DFT results

According to TPSS, Ta5Mn4Ni (P4/mmm) (at 16 GPa) has a mean density of states in a window of roughly ±0.2 eV centred on EF of 0.560 states/eV per atom.